Q: What does r2SCAN+rVV10 give for KBi2 in Fd-3m?
A: The ω_max(Γ) without LO-TO splitting is 101 1/cm, the wavenumber of the softest optical phonon is 26 1/cm and the frequency of K vibrating in phase with its periodic images is 94 1/cm.

Task: estimate the r2SCAN result for tetragonal lanthanum oxide bromide in P4/nmm.
Answer: ω_max(Γ) without LO-TO splitting 454 1/cm, frequency of the most intense Raman mode in the 120–400 cm⁻¹ range 313 1/cm, Raman scattering efficiency of the strongest peak in the 120–400 cm⁻¹ range 144.0 10⁻⁹ per cm and steradian, total Raman scattering efficiency in the 120–400 cm⁻¹ range (excluding LO modes) 167.9 10⁻⁹ per cm and steradian and area of the most intense Raman band in the 120–400 cm⁻¹ range as a percentage of the full-spectrum area 30 %